DFT results

[GGA-PBEsol] Ca2PSb2Sc2 in I4/mmm, No. 139: D(E) averaged from about 0.2 eV below to about 0.2 eV above EF = 0.669 states/eV per atom, Hill shear modulus = 31.94 GPa, VRH Young's modulus = 80.52 GPa, elastic stiffness constant C11 = 143.7 GPa, elastic stiffness constant C12 = 13.75 GPa, elastic stiffness constant C13 = 16.96 GPa
[HSE] GeNb3Si2Ti3 in P-62m, No. 189: D(E) averaged from about 0.2 eV below to about 0.2 eV above EF = 0.449 states/eV per atom